Relaxed structures from a DFT study of Mo on Si's site at the C core of the 90° Shockley partial in SiC (F-43m)

They can include metastable forms and reference structures, such as a clean host or a free molecule. Learned potentials proposed many of the starting structures, and made any amorphous part.

The defect in the dipole's cell (C288MoSi287, charge +1, net moment 1 μB), relaxed in r2SCAN:
576
Lattice="15.0888 -15.1411 0.0158 16.9147 15.1411 -0.0209 0 0 12.3218" pbc="T T T"
C 15.708 -12.926 0.022
Si 17.459 -12.288 0.019
C 12.061 -10.403 0.018
C 17.393 -10.402 0.011
Si 13.845 -9.771 0.015
C 8.447 -7.87 0.019
C 13.826 -7.877 0.01
Si 15.61 -7.253 0.007
Si 10.247 -7.228 0.007
C 15.644 -5.362 0.004
Si 22.667 -4.846 0.003
Si 6.6 -4.691 0.015
C 27.808 -2.879 0.034
C 6.523 -2.803 0.011
Si 2.87 -2.196 0.02
Si 14.037 -2.193 0
C 2.611 -0.309 0.042
C 14.303 -0.311 0.001
C 29.31 -0.324 0.012
Si 0.808 0.323 0.02
Si 27.49 0.291 0.017
Si 6.051 0.359 0.022
C 16.287 2.213 -0.006
C 27.271 2.19 0.017
Si 23.553 2.78 0.005
Si 29.058 2.843 0.005
Si 12.827 2.901 -0.004
C 18.158 4.733 -0.003
C 23.56 4.694 0.013
C 12.868 4.768 0.001
Si 14.63 5.382 -0.001
Si 19.954 5.353 0
Si 25.363 5.353 0.003
C 9.338 7.237 -0.01
C 14.633 7.261 0.004
C 19.969 7.251 0.002
Si 11.099 7.853 0.013
Si 16.398 7.891 0
Si 21.756 7.891 0.006
C 11.068 9.724 0.035
C 16.357 9.779 0.002
C 21.73 9.79 0
Si 12.81 10.375 0.014
Si 18.123 10.411 -0.001
C 18.023 12.3 -0.004
Si 14.448 12.922 0.005
Si 24.41 -2.422 0.072
Si 10.918 0.501 0.137
C 24.454 -0.561 0.184
Si 8.817 0.504 1.167
C 20.031 -10.373 1.532
C 16.49 -7.886 1.547
C 21.774 -7.891 1.533
Si 18.259 -7.259 1.543
Si 23.545 -7.305 1.544
C 23.533 -5.453 1.548
C 18.286 -5.377 1.54
C 12.97 -5.343 1.549
Si 20.057 -4.775 1.539
Si 9.368 -4.654 1.511
Si 14.775 -4.724 1.545
C 20.141 -2.89 1.531
C 14.884 -2.832 1.545
C 9.411 -2.729 1.451
Si 21.917 -2.326 1.544
Si 16.701 -2.203 1.534
Si 11.34 -2.147 1.526
C 22.255 -0.461 1.488
C 16.956 -0.317 1.521
Si 18.788 0.308 1.492
Si 30.176 0.322 1.541
C 3.261 2.226 1.541
C 13.652 2.223 1.537
C 18.979 2.197 1.52
C 8.452 2.317 1.466
Si 20.812 2.796 1.521
Si 4.984 2.899 1.521
Si 10.203 2.945 1.523
Si 15.429 2.853 1.535
C 15.498 4.741 1.537
C 20.858 4.702 1.535
C 26.272 4.713 1.548
C 10.221 4.794 1.534
Si 6.698 5.393 1.506
Si 11.989 5.383 1.539
Si 17.276 5.37 1.536
C 11.986 7.25 1.549
C 17.29 7.262 1.54
C 22.672 7.253 1.548
Si 13.744 7.88 1.544
Si 19.07 7.892 1.54
C 13.704 9.761 1.548
C 19.038 9.788 1.54
Si 15.456 10.401 1.542
Si 20.818 10.432 1.539
C 15.359 12.29 1.537
Si 17.103 12.933 1.535
C 16.884 14.825 1.534
C 13.056 -12.925 1.565
Si 14.822 -12.29 1.563
C 14.742 -10.402 1.556
Si 11.16 -9.772 1.56
Si 16.51 -9.772 1.552
C 11.14 -7.867 1.552
Si 7.547 -7.222 1.562
Si 12.939 -7.24 1.551
C 7.55 -5.293 1.551
Si 25.274 -4.823 1.604
C 3.821 -2.813 1.563
Si 26.932 -2.267 1.587
Si 5.608 -2.144 1.574
C 26.656 -0.398 1.571
C 5.334 -0.259 1.619
C 11.761 -0.297 1.588
Si 3.479 0.342 1.573
Si 13.505 0.332 1.555
C 24.477 2.209 1.598
Si 26.368 2.813 1.564
Si 22.659 5.333 1.557
C 25.219 -2.938 1.66
Mo 24.438 0.246 1.875
C 9.095 -0.276 2.895
Si 8.602 -2.101 3.024
C 19.593 -0.339 3.04
Si 21.421 0.248 3.005
Si 7.581 2.942 3.016
C 7.582 4.797 3.041
C 15.716 -12.925 3.103
Si 17.468 -12.288 3.101
C 12.066 -10.401 3.1
C 17.397 -10.404 3.092
Si 13.848 -9.769 3.096
Si 19.151 -9.767 3.083
C 8.446 -7.873 3.101
C 13.829 -7.878 3.09
C 19.13 -7.895 3.082
Si 15.612 -7.252 3.087
Si 20.893 -7.287 3.077
Si 10.242 -7.218 3.089
C 15.647 -5.363 3.083
C 20.897 -5.431 3.08
C 10.258 -5.295 3.074
Si 22.661 -4.87 3.088
Si 12.083 -4.697 3.088
Si 17.431 -4.737 3.08
Si 6.651 -4.633 3.097
C 22.661 -3.047 3.088
C 27.835 -2.887 3.108
C 12.167 -2.801 3.095
C 17.538 -2.848 3.074
C 6.644 -2.668 3.097
Si 2.864 -2.198 3.097
Si 14.027 -2.187 3.087
Si 19.329 -2.23 3.068
C 2.622 -0.307 3.098
C 14.304 -0.304 3.106
C 29.338 -0.323 3.074
Si 0.824 0.324 3.087
Si 10.868 0.348 3.09
Si 16.112 0.326 3.076
Si 27.514 0.303 3.081
C 21.692 2.144 3.08
C 11.019 2.238 3.057
C 16.293 2.214 3.07
C 27.282 2.199 3.099
C 5.824 2.348 3.073
Si 18.094 2.842 3.063
Si 29.066 2.847 3.087
Si 12.793 2.857 3.071
C 12.848 4.739 3.077
C 18.164 4.736 3.071
C 23.562 4.68 3.115
Si 25.366 5.348 3.095
Si 9.344 5.395 3.07
Si 14.619 5.367 3.077
Si 19.96 5.358 3.074
C 9.338 7.25 3.076
C 14.626 7.25 3.081
C 19.979 7.263 3.077
Si 11.102 7.854 3.09
Si 16.394 7.886 3.08
Si 21.772 7.908 3.083
C 11.08 9.719 3.109
C 16.354 9.774 3.08
C 21.761 9.83 3.078
Si 12.821 10.371 3.093
Si 18.12 10.408 3.079
C 18.02 12.298 3.075
Si 14.465 12.923 3.077
Si 6.013 0.498 3.221
Si 23.544 2.76 3.184
Si 24.33 -2.37 3.264
C 23.802 -0.565 3.829
Si 8.108 0.508 4.254
C 22.308 -0.531 4.432
Si 14.822 -12.293 4.646
C 14.741 -10.404 4.638
C 20.031 -10.368 4.632
Si 11.159 -9.767 4.64
Si 16.51 -9.773 4.633
C 11.143 -7.864 4.629
C 16.489 -7.887 4.628
C 21.778 -7.888 4.618
Si 18.258 -7.26 4.622
Si 23.547 -7.295 4.633
Si 7.545 -7.224 4.64
Si 12.939 -7.241 4.629
C 18.283 -5.381 4.621
C 23.544 -5.439 4.638
C 7.549 -5.297 4.637
C 12.972 -5.347 4.623
Si 20.054 -4.78 4.618
Si 9.365 -4.657 4.627
Si 14.775 -4.727 4.623
C 20.125 -2.905 4.615
C 3.803 -2.832 4.631
C 14.886 -2.838 4.62
C 9.403 -2.731 4.622
Si 21.889 -2.357 4.611
Si 26.963 -2.267 4.646
Si 16.698 -2.204 4.613
Si 5.573 -2.145 4.634
C 26.757 -0.369 4.602
C 16.949 -0.318 4.607
Si 13.441 0.342 4.642
Si 18.754 0.314 4.583
Si 30.188 0.319 4.62
C 3.254 2.227 4.631
C 13.641 2.224 4.615
C 18.959 2.203 4.603
C 8.441 2.317 4.551
Si 15.427 2.849 4.61
Si 20.782 2.816 4.605
Si 4.981 2.905 4.625
Si 10.197 2.899 4.596
C 15.495 4.738 4.615
C 20.846 4.716 4.616
C 26.286 4.724 4.631
C 10.218 4.765 4.605
Si 22.65 5.343 4.641
Si 6.7 5.393 4.593
Si 11.984 5.372 4.619
Si 17.276 5.367 4.613
C 11.984 7.242 4.627
C 17.288 7.258 4.618
C 22.667 7.259 4.626
Si 13.744 7.872 4.623
Si 19.068 7.887 4.619
C 13.709 9.749 4.626
C 19.033 9.781 4.618
Si 15.459 10.398 4.622
Si 20.812 10.423 4.617
C 15.365 12.288 4.619
Si 17.11 12.932 4.617
C 16.905 14.826 4.613
C 13.053 -12.929 4.65
Si 25.298 -4.832 4.675
C 25.28 -2.976 4.724
Si 11.297 -2.15 4.651
C 5.161 -0.284 4.689
C 11.581 -0.267 4.692
Si 3.418 0.334 4.658
C 24.575 2.138 4.723
Si 26.359 2.827 4.654
Si 25.007 0.254 4.982
C 7.825 -0.285 5.965
Si 21.48 0.252 6.034
Si 19.323 -2.227 6.143
Si 8.319 -2.137 6.097
C 19.619 -0.342 6.09
Si 16.099 0.324 6.142
Si 27.573 0.27 6.135
C 21.69 2.152 6.121
C 5.875 2.253 6.149
Si 18.084 2.842 6.144
Si 7.59 2.929 6.103
C 7.58 4.784 6.127
Si 9.346 5.379 6.144
C 15.714 -12.926 6.188
Si 17.463 -12.286 6.183
C 12.058 -10.408 6.181
C 17.397 -10.399 6.174
Si 13.842 -9.773 6.178
Si 19.15 -9.748 6.165
C 8.443 -7.875 6.181
C 13.824 -7.88 6.171
C 19.136 -7.874 6.163
Si 15.609 -7.253 6.168
Si 20.905 -7.264 6.158
Si 10.242 -7.233 6.169
C 15.642 -5.363 6.165
C 20.924 -5.39 6.16
C 10.272 -5.323 6.154
Si 22.696 -4.802 6.175
Si 6.599 -4.691 6.176
Si 12.09 -4.711 6.163
Si 17.427 -4.737 6.16
C 22.75 -2.916 6.173
C 27.841 -2.912 6.18
C 6.522 -2.803 6.172
C 12.195 -2.82 6.16
C 17.531 -2.847 6.155
Si 2.872 -2.196 6.183
Si 14.033 -2.195 6.159
C 2.617 -0.309 6.209
C 14.3 -0.312 6.158
C 29.364 -0.334 6.161
Si 0.818 0.323 6.191
Si 6.05 0.359 6.184
C 16.284 2.213 6.151
C 27.273 2.165 6.187
C 11.076 2.345 6.151
Si 23.539 2.762 6.208
Si 29.053 2.839 6.175
Si 12.828 2.9 6.156
C 18.157 4.733 6.154
C 23.551 4.685 6.178
C 12.869 4.767 6.159
Si 25.354 5.342 6.17
Si 14.63 5.381 6.159
Si 19.951 5.354 6.157
C 9.341 7.234 6.152
C 14.633 7.26 6.164
C 19.967 7.252 6.16
Si 11.103 7.846 6.172
Si 16.398 7.89 6.161
Si 21.755 7.891 6.165
C 11.08 9.71 6.196
C 16.358 9.777 6.163
C 21.729 9.79 6.159
Si 12.824 10.356 6.168
Si 18.124 10.409 6.161
C 18.025 12.298 6.16
Si 14.469 12.91 6.162
Si 24.517 -2.332 6.312
Si 10.919 0.5 6.297
C 25.059 -0.509 6.77
Si 8.817 0.502 7.328
C 26.574 -0.492 7.519
C 9.41 -2.73 7.612
C 22.139 -0.39 7.614
Si 18.753 0.309 7.649
C 8.452 2.315 7.627
C 13.053 -12.932 7.729
Si 14.818 -12.293 7.726
C 14.739 -10.405 7.717
C 20.032 -10.373 7.693
Si 11.134 -9.796 7.72
Si 16.508 -9.772 7.713
C 11.13 -7.882 7.712
C 16.49 -7.886 7.707
C 21.775 -7.891 7.694
Si 18.26 -7.256 7.703
Si 23.545 -7.308 7.704
Si 7.544 -7.223 7.722
Si 12.931 -7.25 7.712
C 23.54 -5.46 7.709
C 18.287 -5.374 7.699
C 7.549 -5.293 7.712
C 12.965 -5.35 7.709
Si 20.059 -4.763 7.697
Si 9.367 -4.656 7.672
Si 14.769 -4.728 7.705
C 20.138 -2.877 7.687
C 3.82 -2.814 7.726
C 14.876 -2.835 7.705
Si 21.907 -2.285 7.691
Si 26.957 -2.331 7.726
Si 16.689 -2.205 7.694
Si 5.607 -2.145 7.736
Si 11.34 -2.148 7.687
C 11.763 -0.298 7.749
C 16.935 -0.318 7.681
Si 3.48 0.341 7.739
Si 13.507 0.33 7.716
Si 30.169 0.316 7.707
C 3.262 2.226 7.705
C 13.653 2.222 7.698
C 18.963 2.197 7.68
Si 26.268 2.735 7.719
Si 20.791 2.805 7.68
Si 4.985 2.899 7.683
Si 10.204 2.943 7.683
Si 15.43 2.852 7.696
C 15.497 4.74 7.699
C 20.849 4.709 7.695
C 26.244 4.672 7.705
C 10.222 4.791 7.695
Si 22.652 5.338 7.716
Si 6.698 5.393 7.667
Si 11.991 5.378 7.7
Si 17.276 5.369 7.698
C 11.988 7.241 7.71
C 17.289 7.26 7.702
C 22.667 7.257 7.706
Si 13.745 7.875 7.707
Si 19.07 7.891 7.702
C 13.707 9.755 7.714
C 19.037 9.787 7.703
Si 15.457 10.397 7.706
Si 20.818 10.432 7.701
C 15.36 12.284 7.705
Si 17.103 12.931 7.701
C 16.88 14.822 7.704
Si 25.287 -4.853 7.77
C 25.26 -3.011 7.848
C 5.334 -0.259 7.782
C 24.376 2.108 7.79
Si 23.879 0.234 7.964
C 9.096 -0.277 9.056
Si 19.15 -9.767 9.243
C 19.128 -7.895 9.242
Si 15.607 -7.257 9.247
Si 20.891 -7.287 9.236
Si 10.238 -7.223 9.248
C 15.642 -5.367 9.243
C 20.895 -5.428 9.236
C 10.257 -5.298 9.235
Si 22.659 -4.866 9.236
Si 12.081 -4.7 9.249
Si 17.425 -4.739 9.238
C 22.663 -3.039 9.221
C 17.527 -2.85 9.233
Si 14.025 -2.189 9.25
Si 19.312 -2.23 9.223
Si 8.602 -2.102 9.185
C 19.542 -0.34 9.206
C 29.254 -0.333 9.211
Si 16.111 0.324 9.244
Si 21.329 0.262 9.154
Si 27.385 0.269 9.171
C 11.02 2.237 9.219
C 16.292 2.213 9.235
C 21.66 2.152 9.241
C 27.24 2.167 9.24
C 5.825 2.347 9.234
Si 18.092 2.84 9.229
Si 29.036 2.825 9.236
Si 7.581 2.94 9.176
Si 12.794 2.856 9.234
C 12.848 4.737 9.24
C 18.163 4.734 9.236
C 7.581 4.794 9.201
Si 25.353 5.34 9.247
Si 9.344 5.389 9.23
Si 14.619 5.366 9.24
Si 19.958 5.357 9.239
C 9.338 7.241 9.235
C 14.625 7.251 9.247
C 19.978 7.263 9.241
Si 16.393 7.885 9.244
Si 21.77 7.91 9.244
C 16.353 9.774 9.246
C 21.761 9.831 9.24
Si 18.119 10.407 9.243
C 18.017 12.297 9.241
Si 14.451 12.918 9.239
C 15.715 -12.927 9.265
Si 17.466 -12.289 9.263
C 12.051 -10.418 9.258
C 17.395 -10.405 9.252
Si 13.837 -9.779 9.255
C 8.443 -7.877 9.259
C 13.823 -7.885 9.25
Si 6.651 -4.633 9.258
C 27.827 -2.894 9.282
C 12.166 -2.802 9.257
C 6.644 -2.668 9.258
Si 2.861 -2.199 9.261
C 2.616 -0.308 9.263
C 14.303 -0.306 9.271
Si 0.814 0.323 9.254
Si 10.87 0.347 9.252
Si 23.52 2.779 9.304
C 23.545 4.693 9.274
Si 11.105 7.838 9.254
C 11.085 9.69 9.276
Si 12.817 10.361 9.26
Si 24.341 -2.366 9.368
Si 6.015 0.497 9.383
C 23.819 -0.53 9.74
Si 8.109 0.507 10.415
C 22.311 -0.529 10.518
Si 21.884 -2.359 10.737
C 8.441 2.317 10.712
C 13.037 -12.933 10.8
Si 14.811 -12.299 10.801
C 14.735 -10.409 10.796
C 20.029 -10.371 10.792
Si 11.156 -9.769 10.797
Si 16.505 -9.776 10.792
C 11.142 -7.866 10.788
C 16.486 -7.89 10.787
C 21.773 -7.894 10.776
Si 18.255 -7.263 10.781
Si 23.542 -7.304 10.787
Si 7.545 -7.223 10.799
Si 12.938 -7.242 10.789
C 23.533 -5.451 10.789
C 18.279 -5.383 10.779
C 7.549 -5.296 10.797
C 12.972 -5.348 10.784
Si 20.048 -4.783 10.772
Si 25.287 -4.848 10.82
Si 9.365 -4.657 10.787
Si 14.775 -4.728 10.784
C 20.119 -2.905 10.763
C 3.803 -2.832 10.793
C 14.887 -2.839 10.783
C 9.403 -2.731 10.783
Si 26.927 -2.268 10.812
Si 11.297 -2.15 10.812
Si 16.699 -2.205 10.778
Si 5.573 -2.145 10.795
C 26.674 -0.365 10.785
C 5.161 -0.285 10.85
C 16.953 -0.319 10.781
Si 3.417 0.333 10.818
Si 13.442 0.342 10.807
Si 18.759 0.311 10.762
Si 30.127 0.315 10.771
C 3.254 2.226 10.791
C 13.641 2.224 10.779
C 18.961 2.201 10.774
C 24.553 2.164 10.842
Si 15.427 2.849 10.775
Si 20.784 2.812 10.773
Si 26.345 2.829 10.797
Si 4.98 2.903 10.785
Si 10.197 2.898 10.757
C 15.495 4.737 10.779
C 20.847 4.714 10.784
C 26.282 4.724 10.786
C 10.217 4.764 10.766
Si 6.698 5.388 10.752
Si 11.984 5.37 10.783
Si 17.276 5.366 10.777
Si 22.647 5.352 10.797
C 11.984 7.238 10.795
C 17.289 7.257 10.781
C 22.666 7.264 10.789
Si 13.742 7.875 10.789
Si 19.069 7.886 10.782
C 13.703 9.756 10.798
C 19.034 9.78 10.78
Si 15.453 10.402 10.787
Si 20.812 10.422 10.779
C 15.352 12.294 10.785
Si 17.098 12.934 10.78
C 16.868 14.826 10.77
C 25.249 -2.994 10.853
C 11.582 -0.267 10.855
Si 24.895 0.299 10.919
C 7.825 -0.285 12.126
Si 21.579 0.23 12.201
Si 19.146 -9.753 12.325
C 19.129 -7.883 12.322
Si 20.895 -7.279 12.317
C 20.903 -5.413 12.317
C 10.274 -5.32 12.314
Si 12.093 -4.708 12.324
Si 17.43 -4.738 12.321
C 22.68 -2.985 12.313
C 12.198 -2.819 12.322
C 17.541 -2.847 12.317
Si 19.34 -2.23 12.305
Si 8.319 -2.136 12.257
C 19.673 -0.346 12.262
Si 16.104 0.325 12.31
C 21.724 2.139 12.29
C 5.875 2.253 12.31
C 11.075 2.346 12.313
Si 18.088 2.842 12.311
Si 7.59 2.929 12.264
C 7.58 4.784 12.287
Si 9.345 5.381 12.305
